amorphous InGaZnO4 with one O atom replaced by F, original O-site coordination: 1 Ga + 3 In at 1.91, 2.14, 2.26 and 2.33 Å, respectively
functional: r2SCAN
remark: a learned potential made the glass; not checked against measurements; one site in one model
Fermi level, counted upwards from the conduction band minimum, at which the ion takes two electrons and parts into a neutral O vacancy and a distant ion (charge +1): 1.20 eV